First-principles data

At the r2SCAN level, LaNiCu2 (#2) shows an optical reflectivity R at 450 nm of 52 %, an optical reflectivity R at 550 nm of 53 %, an optical reflectivity R at 633 nm of 54 % and an optical reflectivity R at 650 nm of 54 %. According to r2SCAN, Ca3Ag8Al (#160) has an optical reflectivity R at 450 nm of 60 %, an optical reflectivity R at 550 nm of 70 %, an optical reflectivity R at 633 nm of 75 % and an optical reflectivity R at 650 nm of 76 %. At the r2SCAN level, Zr9Mo4Si (#194) shows an optical reflectivity R at 450 nm of 57 %, an optical reflectivity R at 550 nm of 60 %, an optical reflectivity R at 633 nm of 60 % and an optical reflectivity R at 650 nm of 60 %. According to r2SCAN, ordered Hf0.5Zr0.5Pt (#38) has an optical reflectivity R at 450 nm of 47 %, an optical reflectivity R at 550 nm of 49 %, an optical reflectivity R at 633 nm of 54 % and an optical reflectivity R at 650 nm of 54 %. According to r2SCAN, zirconium monosilicide (ZrSi) (#62) has an optical reflectivity R at 450 nm of 45 %, an optical reflectivity R at 550 nm of 48 %, an optical reflectivity R at 633 nm of 52 % and an optical reflectivity R at 650 nm of 52 %. According to r2SCAN, Mg3Ni2RhIn3 (P-62m) has an optical reflectivity R at 450 nm of 48 %, an optical reflectivity R at 550 nm of 49 %, an optical reflectivity R at 633 nm of 57 % and an optical reflectivity R at 650 nm of 59 %. According to r2SCAN, BaGeSi (#47) has an optical reflectivity R at 450 nm of 41 %, an optical reflectivity R at 550 nm of 36 %, an optical reflectivity R at 633 nm of 34 % and an optical reflectivity R at 650 nm of 34 %. At the r2SCAN level, Cu3Si2 (R-3m) shows an optical reflectivity R at 450 nm of 70 %, an optical reflectivity R at 550 nm of 70 %, an optical reflectivity R at 633 nm of 67 % and an optical reflectivity R at 650 nm of 67 %. According to r2SCAN, Rh3Pd2Ga3 (#71) has an optical reflectivity R at 450 nm of 50 %, an optical reflectivity R at 550 nm of 57 %, an optical reflectivity R at 633 nm of 59 % and an optical reflectivity R at 650 nm of 60 %. At the r2SCAN level, Y3Ir2AuIn3 (P-62m) shows an optical reflectivity R at 450 nm of 51 %, an optical reflectivity R at 550 nm of 51 %, an optical reflectivity R at 633 nm of 50 % and an optical reflectivity R at 650 nm of 51 %. At the r2SCAN level, ScZr2 (C2/c) shows an optical reflectivity R at 450 nm of 60 %, an optical reflectivity R at 550 nm of 60 %, an optical reflectivity R at 633 nm of 60 % and an optical reflectivity R at 650 nm of 60 %. At the r2SCAN level, BaZnP2 (#139) shows an optical reflectivity R at 450 nm of 27 %, an optical reflectivity R at 550 nm of 20 %, an optical reflectivity R at 633 nm of 23 % and an optical reflectivity R at 650 nm of 28 %. According to r2SCAN, Sc5Ir4Au (#123) has an optical reflectivity R at 450 nm of 31 %, an optical reflectivity R at 550 nm of 52 %, an optical reflectivity R at 633 nm of 64 % and an optical reflectivity R at 650 nm of 66 %. According to r2SCAN, Ho2Al3Si2 (#12) has an optical reflectivity R at 450 nm of 58 %, an optical reflectivity R at 550 nm of 57 %, an optical reflectivity R at 633 nm of 57 % and an optical reflectivity R at 650 nm of 57 %. At the r2SCAN level, TiPdAuGa (F-43m) shows an optical reflectivity R at 450 nm of 48 %, an optical reflectivity R at 550 nm of 49 %, an optical reflectivity R at 633 nm of 41 % and an optical reflectivity R at 650 nm of 41 %. According to r2SCAN, VCu2Zn3 (#123) has an optical reflectivity R at 450 nm of 59 %, an optical reflectivity R at 550 nm of 62 %, an optical reflectivity R at 633 nm of 62 % and an optical reflectivity R at 650 nm of 62 %. At the r2SCAN level, GdFeSi (#129) shows an optical reflectivity R at 450 nm of 42 %, an optical reflectivity R at 550 nm of 46 %, an optical reflectivity R at 633 nm of 48 % and an optical reflectivity R at 650 nm of 48 %. At the r2SCAN level, TaPtGe (#62) shows an optical reflectivity R at 450 nm of 46 %, an optical reflectivity R at 550 nm of 46 %, an optical reflectivity R at 633 nm of 48 % and an optical reflectivity R at 650 nm of 49 %. According to r²SCAN+rVV10, LaSbAs2 (Cm) has an optical reflectivity R at 450 nm of 50 %, an optical reflectivity R at 550 nm of 51 %, an optical reflectivity R at 633 nm of 49 % and an optical reflectivity R at 650 nm of 49 %. At the r²SCAN+rVV10 level, Ca4YSe5 (#139) shows an optical reflectivity R at 450 nm of 16 %, an optical reflectivity R at 550 nm of 11 %, an optical reflectivity R at 633 nm of 9 % and an optical reflectivity R at 650 nm of 8 %. According to r2SCAN, MnAl2Si (P63/mmc) has an optical reflectivity R at 450 nm of 41 %, an optical reflectivity R at 550 nm of 37 %, an optical reflectivity R at 633 nm of 37 % and an optical reflectivity R at 650 nm of 37 %. At the r2SCAN level, Ba2Au2SnAs (P-6m2) shows an optical reflectivity R at 450 nm of 37 %, an optical reflectivity R at 550 nm of 41 %, an optical reflectivity R at 633 nm of 46 % and an optical reflectivity R at 650 nm of 46 %. According to r2SCAN, Sc4Ru2PdGa (#166) has an optical reflectivity R at 450 nm of 41 %, an optical reflectivity R at 550 nm of 46 %, an optical reflectivity R at 633 nm of 42 % and an optical reflectivity R at 650 nm of 42 %. At the r2SCAN level, CoNiPt4 (#123) shows an optical reflectivity R at 450 nm of 65 %, an optical reflectivity R at 550 nm of 69 %, an optical reflectivity R at 633 nm of 71 % and an optical reflectivity R at 650 nm of 71 %.